Computed values

Q: What does r2SCAN+D3(BJ)-ATM give for a sheet of HfPtSe2Te2 (Cm) (3 layers)?
A: The energy of cleavage is 0.29 J/m2.